First-principles data

Formula; Case; Method; Remark; Stable charge state q for EF anywhere in the In0.5Ga0.5As band gap [e]
O vacancy close to the In0.5Ga0.5As(110)/Al2O3 interface; 2.5 Å into the amorphous Al2O3 from interface 2, the lower (110) face of In0.5Ga0.5As against Al2O3, at a site bonded to 3 Al; DFT-r2SCAN; "one site in one model; shallow levels aren't counted"; 0.00